Simulation summary

Cs2HfTe3 (Cmcm) by PBE => formation energy -1.04 eV atom⁻¹
YBS3 (P2_1) by r²SCANh => formation energy -1.42 eV atom⁻¹
thallium(I) nitrate (Pnma) by r²SCAN+rVV10 => formation energy -0.62 eV atom⁻¹; vs expt.: TlNO3 (orthorhombic, Pnma): formation enthalpy -242 kJ/mol (298 K)
Cs2InSbI6 (Fm-3m) by r²SCAN => formation energy -1.01 eV atom⁻¹
Eu2PH (R-3m) by r²SCAN => formation energy -1.01 eV atom⁻¹
ScZr3 (P63/mmc) by r²SCAN => formation energy -0.01 eV atom⁻¹
AgFeO(SO4) (C2/c) by r²SCAN => formation energy -1.26 eV atom⁻¹
RhTeBr (P2/m) by r²SCAN+rVV10 => formation energy -0.30 eV atom⁻¹
copper(II) sulfide (F-43m) by r²SCAN => formation energy -0.28 eV atom⁻¹; vs expt.: CuS (covellite, P63/mmc): formation enthalpy -53.1 kJ/mol, or -0.275 eV/atom (298.15 K)
Ni2PdSe2 (I4/mmm) by r²SCAN => formation energy -0.28 eV atom⁻¹
Mn7Cl12 (R-3m) by r²SCAN+U+rVV10 => formation energy -1.50 eV atom⁻¹
Zr2Al (I4/mcm) by r²SCAN => formation energy -0.36 eV atom⁻¹
CeHgAsN (P4/nmm) by r²SCAN => formation energy -0.87 eV atom⁻¹
ScRu2C2 (P-3m1) by r²SCAN => formation energy -0.25 eV atom⁻¹
Cs4TlIBr4 (P-1) by PBE => formation energy -1.56 eV atom⁻¹
Gd2NF2 (P-3m1) by r²SCAN => formation energy -2.99 eV atom⁻¹